Calculated properties

Formula  Space group  System  Functional  Remark  Result
Ge1 Ta2 Te1  #44  biaxially strained by -1.5% in the (010) plane  CHGNet 0.3.0 (machine-learned potential)  doubtful: it relaxed to a cell whose proportions differ from the given one's by over 8%  energy relative to the unstrained cell 2.681 meV/atom; mean in-plane stress, positive in tension -0.950 GPa
As1 Ga1 In1 P1  #156  (0001)-plane biaxial strain: -2.4%, cell clamped out of plane  GGA-PBEsol  -  energy relative to the unstrained cell 14.48 meV/atom; mean in-plane stress, positive in tension -4.142 GPa
As3 Ga1 In2  #186  (0001)-plane biaxial strain: +1%, cell clamped out of plane  GGA-PBE  -  energy relative to the unstrained cell 2.001 meV/atom; mean in-plane stress, positive in tension 1.188 GPa
Ag5 Cu1 Sn2  #25  biaxially strained by +1.5% in the (001) plane  GGA-PBEsol  doubtful  energy relative to the unstrained cell 3.187 meV/atom
2H-Si0.5Ge0.5  -  biaxially strained by +1% in the (0001) plane  Tersoff (force field)  -  energy relative to the unstrained cell 2.622 meV/atom; mean in-plane stress, positive in tension 1.947 GPa
HfWN2  P-6m2  +1.5% uniaxial strain along [1-100]  PET-OMat-S (machine-learned potential)  -  energy relative to the unstrained cell 1.734 meV/atom; uniaxial stress, positive in tension 3.429 GPa
ordered Sb2Se1.5Te1.5  #6  uniaxial strain ∥ [100]: -1%  PBE+D3(BJ)  -  energy relative to the unstrained cell 0.344 meV/atom; uniaxial stress, positive in tension -0.366 GPa
Ti2SO  Imm2  +2% uniaxial strain along [100], other dimensions held  GGA-PBEsol  -  energy relative to the unstrained cell 4.737 meV/atom; uniaxial stress, positive in tension 6.339 GPa
N2 V1 W1  #44  biaxially strained by +1% in the (010) plane  PET-OMAD-S (machine-learned potential)  -  energy relative to the unstrained cell 3.721 meV/atom; mean in-plane stress, positive in tension 6.200 GPa
In1 Mg5  #189  uniaxial strain ∥ [0001]: -1.5%  DFT-LDA  -  energy relative to the unstrained cell 0.185 meV/atom; uniaxial stress, positive in tension -0.497 GPa
ZrW2  Fd-3m  +2.25% biaxial strain in the (001) plane  PET-MAD-S 1.6 (machine-learned potential)  -  energy relative to the unstrained cell 16.30 meV/atom; mean in-plane stress, positive in tension 6.261 GPa
Sc2TaBiN4  P-6m2  +1.5% uniaxial strain along [1-100]  PET-OMAD-S (machine-learned potential)  -  energy relative to the unstrained cell 2.871 meV/atom; uniaxial stress, positive in tension 4.966 GPa
La2 Lu1 O6 Y1  #6  uniaxial ε_[001] = -3%, ε⊥ = 0  MACE-MPA-0+D3(BJ) (machine-learned potential)  -  energy relative to the unstrained cell 9.947 meV/atom; uniaxial stress, positive in tension -7.407 GPa
aluminum tantalate  #36  uniaxial strain ∥ [001]: +3%  PET-OMat-S (machine-learned potential)  -  energy relative to the unstrained cell 3.493 meV/atom; uniaxial stress, positive in tension 3.116 GPa
Al6 As1 P2 Sb3  #8  uniaxial strain ∥ [001]: -1.6%  PET-OMAD-S (machine-learned potential)  -  energy relative to the unstrained cell 1.646 meV/atom; uniaxial stress, positive in tension -1.329 GPa
Co2 Ni1 Pt1 Si4  #6  biaxially strained by -1% in the (001) plane  PET-OMat-S (machine-learned potential)  -  energy relative to the unstrained cell 2.322 meV/atom; mean in-plane stress, positive in tension -2.979 GPa
4H-silicon carbide  #186  uniaxial ε_[11-20] = +2%, ε⊥ = 0  LAK  -  energy relative to the unstrained cell 6.545 meV/atom; uniaxial stress, positive in tension 10.03 GPa
ordered Ge0.5Si0.5O2  #65  biaxially strained by +3% in the (001) plane  rigid-ion Morse (force field)  -  energy relative to the unstrained cell 20.43 meV/atom; mean in-plane stress, positive in tension 11.33 GPa
antimony sulfide  #166  biaxially strained by -1.5% in the (0001) plane  r2SCAN0+D4  doubtful: it includes the strain energy of another functional's geometry  energy relative to the unstrained cell 1.551 meV/atom
Bi2 Fe1 I2 Os1  #10  biaxially strained by +3% in the (100) plane  SevenNet-0 (machine-learned potential)  -  energy relative to the unstrained cell 4.974 meV/atom; mean in-plane stress, positive in tension 0.944 GPa
ordered Mg0.2Zn0.8O  #8  biaxially strained by +1% in the (100) plane  rigid-ion Morse (force field)  -  energy relative to the unstrained cell 1.248 meV/atom; mean in-plane stress, positive in tension 1.710 GPa
CrTiZrN3  Imm2  +1% biaxial strain in the (001) plane  SevenNet-0 (machine-learned potential)  -  energy relative to the unstrained cell 2.324 meV/atom; mean in-plane stress, positive in tension 3.605 GPa
Ca1 Cd1 Zn10  #191  uniaxial strain ∥ [11-20]: +3.6%  GGA-PBE  doubtful  energy relative to the unstrained cell 0.389 meV/atom
ordered TaAs0.5P0.5  #44  biaxially strained by +0.5% in the (001) plane  PET-OMat-S (machine-learned potential)  -  energy relative to the unstrained cell 0.952 meV/atom; mean in-plane stress, positive in tension 1.765 GPa